(010) KBiO₂ surface (C2/c, monoclinic), against: water; band alignment in G0W0 (on r2SCAN's bands); G₀W₀ band-edge margin for HER at pH 7 2.48 eV; depth of the G₀W₀ valence band maximum below the water oxidation level at pH 7 -0.27 eV; G0W0 limiting driving force for water splitting at pH 7 -0.27 eV